Formula; Space group; Method; Result; experiment
TiIrSi; Pnma; DFT (r2SCAN); "mass density 10.27 g/cm^3; energy above the convex hull of competing phases -134 meV atom⁻¹; cohesion energy 6.56 eV per atom; D(E_F) 0.75 per eV per atom"; -
LiNbO3-type magnesium metatitanate; R3c; r2SCAN+rVV10; "mass density 3.94 g/cm^3; energy above the convex hull of competing phases 21 meV atom⁻¹; cohesion energy 6.33 eV per atom"; MgTiO3 (R-3): density = 3.91 g/cm³ (298 K)
Ga4SnO8; C2/m; r2SCAN+rVV10; "mass density 5.86 g/cm^3; energy above the convex hull of competing phases 17 meV atom⁻¹; cohesion energy 5.04 eV per atom"; -
ScMg2Pt; Cmcm; DFT (r2SCAN); "mass density 6.00 g/cm^3; energy above the convex hull of competing phases 19 meV atom⁻¹; cohesion energy 3.98 eV per atom; D(E_F) 0.50 per eV per atom"; -
LaPt2Al2; P4/nmm; DFT (r2SCAN); "mass density 9.93 g/cm^3; energy above the convex hull of competing phases 13 meV atom⁻¹; cohesion energy 5.69 eV per atom; D(E_F) 0.73 per eV per atom"; -
ZrPt; Cmcm; DFT (r2SCAN); "mass density 12.42 g/cm^3; energy above the convex hull of competing phases -136 meV atom⁻¹; cohesion energy 6.89 eV per atom; D(E_F) 0.38 per eV per atom"; -
thallium iridate; Fd-3m; DFT (r2SCAN); "mass density 11.25 g/cm^3; energy above the convex hull of competing phases -51 meV atom⁻¹; cohesion energy 4.41 eV per atom; D(E_F) 0.28 per eV per atom"; -
Sr2Au2Bi; P4/mbm; r2SCAN+rVV10; "mass density 9.24 g/cm^3; energy above the convex hull of competing phases 79 meV atom⁻¹; cohesion energy 3.61 eV per atom; D(E_F) 0.42 per eV per atom"; -
Ti3Mo2Ge3; P6_3/mcm; DFT (r2SCAN); "mass density 7.25 g/cm^3; energy above the convex hull of competing phases 36 meV atom⁻¹; cohesion energy 5.14 eV per atom; D(E_F) 0.57 per eV per atom"; -
Y6UO12; R-3; DFT (r2SCAN); "mass density 5.98 g/cm^3; energy above the convex hull of competing phases -24 meV atom⁻¹; cohesion energy 7.22 eV per atom"; -
SmNiGa2; Cmmm; DFT (r2SCAN); "mass density 7.86 g/cm^3; energy above the convex hull of competing phases -25 meV atom⁻¹; D(E_F) 0.51 per eV per atom"; -
Al16Sn7VO32; Cm; DFT (r2SCAN); "mass density 3.91 g/cm^3; energy above the convex hull of competing phases 115 meV atom⁻¹; cohesion energy 5.83 eV per atom"; -